Calculated properties

1. CHCHCHCHCH(ads) on O-precovered Rh(111) with an O areal density of 9.9 × 10^14 cm⁻², in-plane cell area 1.01 nm²: RPBE//rev-vdW-DF2 (remark: the same calculation in rev-vdW-DF2 missed its lab check on clean surfaces; the layer rearranges into a higher form than its reference, and a lower one may exist; the search may have missed a lower arrangement of the layer) formation energy relative to CH4(g) and H2(g) 8.89 eV, coverage-induced change in adsorption energy from the clean surface (positive if weaker) 2.88 eV
2. Ni lattice-matched in-plane to an Pd(100) substrate: r2SCAN+rVV10 (remark: this method missed its lab check on wetting; the slab's magnetism may be an artefact) wetting energy per atom for monolayer 1 (relative to unstrained bulk metal, negative if wetting is favorable) 0.32 eV, layer-resolved formation energy per atom, ML 2, relative to unstrained bulk metal 0.10 eV, first-monolayer wetting energy per unit area relative to the bulk metal (negative = wetting) 0.68 J/m², adsorption energy per atom of the first monolayer, free-atom reference (positive = exothermic) 4.53 eV, energy cost per atom of placing the first monolayer in the second layer, with the substrate's top layer above it -0.47 eV
3. AlN(0001) with every outermost Al atom capped, 75% by NH2 and 25% by NH3, reaction N-H* + MoO2(acac)2 → N-MoO(OH)(acac)2* (MoO2(acac)2 = bis(acetylacetonato)dioxomolybdenum), A = 1.00 nm² per cell: r2SCAN+rVV10 (remark: crowded by its periodic images; other bonds change too; the polar slab has an unscreened field) Bader partial charge on the reacting H atom in the transition-state structure 0.59 e, Bader partial charge on the reacting Mo atom in the transition-state structure 2.73 e, Bader partial charge on the reacting O atom in the transition-state structure -1.09 e
4. hydroxylated monoclinic HfO2(-111), with 2.3 terminal OH and 2.3 bridging OH per nm², surface Hf atom (bonded to 6 O, and to Cl of the adsorbate; 1.6 Å below the adsorbate-free surface's top heavy atom; one of 2 alike) beside intact adsorbed HfCl4, coverage 0.76 per nm²: HSE06 ΔSCF on r2SCAN+rVV10 geometries (remark: its lab check passed, but had no case like this; partly dissociated, with a bond stretched by over 18%; at best metastable, as a reacted form is lower; a bond of the surface opens; less sure for a transition metal in a compound) ΔEB(Hf 4f7/2) relative to the substrate line 0.20 eV